Calculated properties

Crystal & Space group & Case & Theory & Result \\
\hline
MnCo4 & I4/m, no. 87 & (110)-oriented surface, 11.6 Å thick film & BEEF-vdW & density of states within about 0.2 eV of the Fermi level 1.157 states/eV per atom; spin polarisation near the Fermi level -63.89 %; largest spin moment on one atom 3.247 μB \\
YCuF6 & R-3 & - & r2SCAN+rVV10 & largest spin moment on one atom 1.267 μB \\